[r2SCAN] intermetallic Mo₃Al (Pm3̄n, cubic), Sc diffusion by exchange with a vacancy, replacing molybdenum, with a molybdenum-site vacancy as its partner (remark: not checked against measurements; an upper bound; activation energies built on it missed their lab check): activation energy for migration in the [010] direction = 4.02 eV, upper bound on the 3D migration barrier = 4.15 eV, highest saddle-point energy for solute jumps, relative to the most stable solute–vacancy pair = 2.84 eV
[RPBE] diffusion of the pair of substitutional S and a vacancy on Al sites along the coincidence interface of Al3Sc(111) with Ru(0001), domain matching at 3:13 surface unit cells, 16.1° twist, Ru carrying strains of 2.7% and 2.7% (remark: the same calculation in r2SCAN missed its lab check; an idealized interface): migration barrier Em, [101̄] direction = 1.61 eV, migration barrier Em, [1̄21̄] direction = 1.61 eV, lowest-direction migration energy relative to bulk = 0.38 eV, migration barrier in the easiest direction minus the bulk's, plus the segregation energy = -0.58 eV
[RPBE] diffusion of the interstitial F along the (110) twin boundary in MnP-type NiSi (remark: not checked against measurements; a path might leave an antisite behind; some host atoms leave their sites in the lowest form): migration barrier Em, [001] direction = 1.03 eV, migration barrier Em, [11̄0] direction = 1.03 eV, lowest-direction migration energy relative to bulk = 0.43 eV, migration barrier in the easiest direction minus the bulk's, plus the segregation energy = -0.42 eV
[RPBE on r²SCAN geometries] intermetallic Ru₂Al₃ (I4/mmm, tetragonal), Au diffusion by exchange with a vacancy, from substitutional Au on the Al sublattice plus an Al vacancy, the most stable pair having Au on an Ru site (remark: not checked against measurements; an upper bound; activation energies built on it missed their lab check): activation energy for migration within the (001) plane = 1.11 eV, upper bound on the 3D migration barrier = 2.37 eV, highest saddle-point energy for solute jumps, relative to the most stable solute–vacancy pair = 0.18 eV
[optB86b-vdW on r²SCAN geometries] niobium nitride (Nb₄N₃) (I4/mmm, tetragonal), Ca diffusion by exchange with a vacancy, replacing niobium, with a niobium-site vacancy as its partner (remark: not checked against measurements; activation energies built on it missed their lab check): activation energy for migration within the (001) plane = 3.38 eV, upper bound on the 3D migration barrier = 4.65 eV, highest saddle-point energy for solute jumps, relative to the most stable solute–vacancy pair = 3.33 eV
[r2SCAN] diffusion of the O interstitial or interstitialcy along the (11-21) twin boundary in WC-type TaN (remark: not checked against measurements): migration barrier Em, [11̄00] direction = 3.10 eV, migration barrier Em, [112̄6̄] direction = 3.10 eV, lowest-direction migration energy relative to bulk = -1.15 eV, migration barrier in the easiest direction minus the bulk's, plus the segregation energy = -2.39 eV
[PBEsol on r²SCAN geometries] intermetallic IrAl (Pm3̄m, cubic), Sb diffusion by exchange with a vacancy, replacing aluminum, with an aluminum-site vacancy as its partner (remark: not checked against measurements; an upper bound; activation energies built on it missed their lab check): barrier to long-range 3D migration = 2.14 eV, highest saddle-point energy for solute jumps, relative to the most stable solute–vacancy pair = 1.83 eV
[r2SCAN] iridium monosilicide (IrSi) (Pnma, orthorhombic), interstitial vanadium diffusion, short axis b, intermediate axis a, long axis c (remark: not checked against measurements): barrier to long-range 3D migration = 1.65 eV, formation energy of the highest transition state for V migration, referenced to bulk V = 3.19 eV